* zinc-blende GaAs in F-43m, at p = 8 GPa: DFT-PBEsol Voigt-Reuss-Hill Poisson ratio ν_VRH 0.311, v_L (polycrystal) 5.341 km s⁻¹, polycrystalline shear wave velocity 2.798 km s⁻¹, Θ_D (elastic) 339.4 K; vs experimental value: GaAs (F-43m) at ambient pressure: Poisson's ratio 0.24, longitudinal speed of sound 5.24 km/s, transverse speed of sound 3.35 km/s (300 K); GaAs (zincblende, F-43m) at ambient pressure: Debye temperature 344 K (300 K)